- Mg4B6O12S in I-43m, (411) surface: DFT (r2SCAN) (remark: may be polar) surface energy per unit area 1.4 J/m2
- AlSi7C7N in R3m, (10-14)-oriented surface: DFT (r2SCAN) (remark: may be polar) surface energy per unit area 3.0 J/m2
- TaMoNiBe3 in R3m, (11-23) surface, no spin: DFT (r2SCAN) surface energy per unit area 2.9 J/m2
- AgTaO3 (silver tantalate) in R-3c, (10-11)-oriented surface: DFT (r2SCAN) surface energy per unit area 1.0 J/m2
- CaBeO2 in P3121, (01-12) surface: DFT (r2SCAN) surface energy per unit area 1.4 J/m2
- Li2LaGaSe4 in I-42m, (211)-oriented surface: DFT (r2SCAN) surface energy per unit area 0.5 J/m2
- Zn5Ga12O2N14 in Pm, (110)-oriented surface: DFT (r2SCAN) surface energy per unit area 1.6 J/m2
- KCuO2 (potassium cuprate(III)) in Cmcm, (110)-oriented surface: r2SCAN+U surface energy per unit area 0.2 J/m2
- Sm2SbSi6N11 in P4bm, (001)-oriented surface: DFT (r2SCAN) (remark: may be polar) surface energy per unit area 2.5 J/m2
- GaGeSe in P63mc, (0001)-oriented surface: r2SCAN+D4 surface energy per unit area 0.1 J/m2
- PaSn4 in P4/mmm, (001)-oriented surface: DFT-PBEsol surface energy per unit area 0.5 J/m2
- ordered Cd0.375Zn0.625Br2 in C2, (001)-oriented surface: DFT (r2SCAN) surface energy per unit area 0.1 J/m2